Computed values

ωB97M-V//ωB97X-D3(BJ) gives the gas-phase dissociation In(MeCp)⁺ → In⁺ + MeCp (remark: not checked against measurements; a structure keeps a stray imaginary mode) an E_diss at 0 K of 1.31 eV.

ωB97M-V//ωB97X-D3(BJ) gives the gas-phase dissociation ZnH(NEt2)⁺ → ZnH⁺ + NEt2 (remark: not checked against measurements) an E_diss at 0 K of 3.50 eV.

ωB97M-V//ωB97X-D3(BJ) predicts that the gas-phase dissociation SiHF2Br⁻ → SiF2Br + H⁻ (remark: not checked against measurements) has an E_diss at 0 K of 3.41 eV.

ωB97M-V//ωB97X-D3(BJ) gives the gas-phase reaction P(O)H⁻ → PO + H⁻ (remark: not checked against measurements) an E_diss at 0 K of 3.04 eV.

ωB97M-V//ωB97X-D3(BJ) predicts that the gas-phase dissociation AsHMe⁻ → AsMe⁻ + H (remark: not checked against measurements) has an E_diss at 0 K of 3.05 eV.

ωB97M-V//ωB97X-D3(BJ) gives the gas-phase dissociation Ru(acac)(CO)⁻ → Ru(acac)⁻ + CO (acac: acetylacetonato) (remark: not checked against measurements; a ground state's spin is unsure) an E_diss at 0 K of 2.82 eV.

ωB97M-V//ωB97X-D3(BJ) predicts that the gas-phase dissociation InH(NEtMe)⁻ → In(NEtMe) + H⁻ (remark: not checked against measurements) has an E_diss at 0 K of 1.99 eV.

ωB97M-V//ωB97X-D3(BJ) gives RhCl(PF3)2⁻(g) → RhCl(PF3)(g) + PF3⁻(g) (remark: not checked against measurements; a ground state's spin is unsure) an E_diss at 0 K of 4.80 eV.

ωB97M-V//ωB97X-D3(BJ) predicts that the gas-phase dissociation BCl2(NMe3)⁺ → BCl(NMe3) + Cl⁺ (remark: not checked against measurements) has an E_diss at 0 K of 12.26 eV.

ωB97M-V//ωB97X-D3(BJ) gives the gas-phase reaction AlCl2(NSi2H6)⁻ → AlCl(NSi2H6) + Cl⁻ (remark: not checked against measurements) an E_diss at 0 K of 2.61 eV.

ωB97M-V//ωB97X-D3(BJ) predicts that the gas-phase unimolecular decomposition of the SOCl cation to SO + Cl⁺ (remark: not checked against measurements) has an E_diss at 0 K of 5.86 eV.

ωB97M-V//ωB97X-D3(BJ) predicts that the gas-phase dissociation SeO2(OH)⁻ → SeO(OH) + O⁻ (remark: not checked against measurements) has an E_diss at 0 K of 4.89 eV.

ωB97M-V//ωB97X-D3(BJ) predicts that the unimolecular decomposition Ru(NH2)2⁻ → NH2 + Ru(NH2)⁻ in vacuum (remark: not checked against measurements; a structure keeps a stray imaginary mode; a ground state's spin is unsure; spin-contaminated) has an E_diss at 0 K of 3.54 eV.

ωB97M-V//ωB97X-D3(BJ) predicts that the CHCl⁻ + CH2 dissociation channel of gas-phase C2H3Cl⁻ (a loose complex of fragments) (parent molecule: chloroethylene) (remark: not checked against measurements; the ion is at best metastable) has an E_diss at 0 K of 5.72 eV.

ωB97M-V//ωB97X-D3(BJ) predicts that the gas-phase unimolecular decomposition of the SnCl2(OH)2 cation to SnCl(OH)2 + Cl⁺ (remark: not checked against measurements) has an E_diss at 0 K of 5.76 eV.

ωB97M-V//ωB97X-D3(BJ) gives the reaction NI⁺(g) → N⁺(g) + I(g) (remark: not checked against measurements; spin-contaminated) an E_diss at 0 K of 6.25 eV.

ωB97M-V//ωB97X-D3(BJ) gives the gas-phase dissociation SiMe(vinyl)⁺ → SiMe⁺ + C2H3 (remark: not checked against measurements) an E_diss at 0 K of 2.77 eV.

ωB97M-V//ωB97X-D3(BJ) predicts that loss of CO from gas-phase Co(CO)2(NO)(PH3)⁺ to form Co(CO)(NO)(PH3)⁺ (remark: not checked against measurements; far from the other functionals; spin-contaminated) has an E_diss at 0 K of 0.88 eV.

ωB97M-V//ωB97X-D3(BJ) predicts that the unimolecular decomposition HfCl3(OH)⁻ → OH + HfCl3⁻ in vacuum (remark: not checked against measurements) has an E_diss at 0 K of 5.11 eV.

ωB97M-V//ωB97X-D3(BJ) gives the gas-phase dissociation SnCl2I2⁺ → SnCl2I + I⁺ (remark: not checked against measurements) an E_diss at 0 K of 2.93 eV.

ωB97M-V//ωB97X-D3(BJ) predicts that the gas-phase dissociation SiH(OSiH3)⁺ → Si(OSiH3)⁺ + H (remark: not checked against measurements) has an E_diss at 0 K of 0.85 eV.

ωB97M-V//ωB97X-D3(BJ) predicts that the gas-phase dissociation LaI2(OH)⁺ (rearranged) → LaI(OH) + I⁺ (remark: not checked against measurements; includes a large, rough spin-orbit shift) has an E_diss at 0 K of 5.97 eV.

ωB97M-V//ωB97X-D3(BJ) predicts that the gas-phase dissociation GeEtCl3⁻ → GeCl3 + C2H5⁻ (remark: not checked against measurements) has an E_diss at 0 K of 4.74 eV.

ωB97M-V//ωB97X-D3(BJ) predicts that the gas-phase dissociation TaCl3(OiPr)⁻ → TaCl2(OiPr)⁻ + Cl (remark: not checked against measurements; spin-contaminated) has an E_diss at 0 K of 5.10 eV.

ωB97M-V//ωB97X-D3(BJ) gives the gas-phase dissociation InMe2(NHMe)⁻ → InMe(NHMe)⁻ + CH3 (remark: not checked against measurements) an E_diss at 0 K of 1.43 eV.

ωB97M-V//ωB97X-D3(BJ) predicts that the gas-phase dissociation Zr(CH2SiMe3)Cl3⁺ (rearranged) → Zr(CH2SiMe3)Cl2 + Cl⁺ (remark: not checked against measurements) has an E_diss at 0 K of 9.18 eV.

ωB97M-V//ωB97X-D3(BJ) predicts that the gas-phase unimolecular decomposition of the ReO3Cl cation to ReO2Cl + O⁺ (remark: not checked against measurements) has an E_diss at 0 K of 7.51 eV.

ωB97M-V//ωB97X-D3(BJ) gives the gas-phase dissociation GaCl2(OCH2CF3)⁺ → GaCl(OCH2CF3) + Cl⁺ (remark: not checked against measurements) an E_diss at 0 K of 6.89 eV.

ωB97M-V//ωB97X-D3(BJ) predicts that the gas-phase dissociation WF4Cl⁻ → WF3Cl + F⁻ (remark: not checked against measurements; a ground state's spin is unsure) has an E_diss at 0 K of 4.13 eV.

ωB97M-V//ωB97X-D3(BJ) predicts that the gas-phase dissociation NMe2⁺ → NMe⁺ (rearranged) + CH3 (parent molecule: dimethylaminyl radical) (remark: not checked against measurements; a ground state's spin is unsure; the ion is taken intact, though it has a lower isomer) has an E_diss at 0 K of 1.82 eV.

ωB97M-V//ωB97X-D3(BJ) gives the gas-phase dissociation SiH2(NsBu2)⁻ → SiH2 + NsBu2⁻ (remark: not checked against measurements) an E_diss at 0 K of 3.19 eV.

ωB97M-V//ωB97X-D3(BJ) predicts that the gas-phase dissociation GeH2(iPr)⁻ → GeH2⁻ + iPr (remark: not checked against measurements) has an E_diss at 0 K of 2.30 eV.